Q: What does r2SCAN+D3(BJ)+SOC give for Au4Bi4Cu in I-42m, tetragonal (under 4 GPa pressure)?
A: The volume is 22.7 Å³/atom.

Task: estimate the r²SCAN result for BIn3P2Sb2 in Cm, monoclinic.
Answer: volume 25.8 Å³/atom

Q: What does DFT-LDA give for Ge2LaOs2 in I4/mmm, tetragonal?
A: The volume is 18.0 Å³/atom.

Q: What does HSE give for PbSr5Te6 in P-31m, trigonal?
A: The volume is 37.6 Å³/atom.

Task: estimate the rev-vdW-DF2 result for Ge2SbScTe5 in P3m1, trigonal (under biaxial strain of +2% in the (0001) plane).
Answer: volume 29.8 Å³/atom

Task: estimate the vdW-DF3-opt1 result for In2Al5As6Sb in R3m.
Answer: volume 25.3 Å³/atom

Q: What does SevenNet-0 (machine-learned potential) give for Sr3MoO6 in P21/c (at 2 GPa)?
A: The volume is 14.9 Å³/atom.

Task: estimate the PET-MAD-S 1.6 (machine-learned potential) result for Cd2Al3GaS8 in C2.
Answer: volume 22.8 Å³/atom